First-principles data

## Fe2InSb (space group P2_1)
PET-OMat-S (machine-learned potential) results
energy of formation: 0.26 eV per atom

## antiperovskite Li3OCl, Te at the Cl position, 1 in 8
DFT-PBEsol results
net spin moment of the cell: 1 μB
largest spin moment on one atom: 0.263 μB

## zinc-blende CuBr(110), 11.9 Å film
RPBE results
electron affinity: 3.74 eV

## Nb8C7N (space group P-3m1)
AM05 results
remark: doubtful: it includes the strain energy of another functional's geometry
energy of mixing from NbN and NbC in the P63/mmc structure: -8.178 meV/atom

## CaF2-type PtAl2, neutral Pt-site vacancy, 48-atom cell
DFT-PBE results
density of states within about 0.4 eV of the Fermi level: 0.379 states/eV per atom

## TiO2(B), (001) facet, 12.7 Å film
DFT-PBE results
surface energy: 0.40 J/m²
lab value: TiO2 (rutile, P42/mnm): mean surface energy = 2.2 J/m² (calorimetry)

## Ga2AlPAs2 (space group P3m1)
DFT-PBEsol results
remark: doubtful
static permittivity: 13.6

## monoclinic WP2(100), 14.8 Å film
DFT-PBEsol results
surface energy: 1.79 J/m²